* Sc2SbI2 (R-3m, no. 166): r2SCAN+D4 net moment 0.0 μB/atom
* Mg5NiO6 (C2/m, no. 12): HSE06, on the structure from r2SCAN, of the electrons alone, at long wavelengths refractive index 1.799, birefringence 0.002
* Mg6Al7(10-11) surface (R-3m, no. 166): r2SCAN work function 3.7 eV
* Ca2HfO4(111) surface (P4_2/ncm, no. 138): r2SCAN surface energy 1.1 J/m2
* CsVN2 (Fd-3m): r2SCAN bulk modulus 116 GPa
* Hf2PdSb3 (P-4m2, no. 115): r2SCAN energy of formation -0.5 eV/atom
* Rb2SnAs2 (Ibam, no. 72): evGW0 from r2SCAN least direct gap by evGW0 2.32 eV
* SnGe2O6(101) surface (P4_2/mnm, no. 136): r2SCAN+rVV10 surface energy 1.2 J/m2
* Ga3Te (R-3m, no. 166): r2SCAN+rVV10 energy of formation 0.0 eV/atom
* Ca2BiScO6 (P2_1/c, no. 14), temperature: 300: Boltzmann equation in the hybrid HSE06 mean lattice thermal conductivity at 300 K by the Boltzmann equation in HSE06 4.13 W/(m K), lattice thermal conductivity in its worst direction at 300 K by the Boltzmann equation in HSE06 3.87 W/(m K), ratio of the best direction's lattice thermal conductivity to the worst's at 300 K by the Boltzmann equation in HSE06 1.18, mean width of the phonons, as a share of their frequency, at 300 K by the Boltzmann equation in HSE06 2.63 %, share of the lattice thermal conductivity that is tunnelling between modes at 300 K by the Boltzmann equation in HSE06 12.82 %
* ZrGeTe3 (Pnma, no. 62): r2SCAN electronic permittivity by r2SCAN 13.93
* Mo2Be(110) surface (I4/mcm, no. 140): r2SCAN surface energy 3.2 J/m2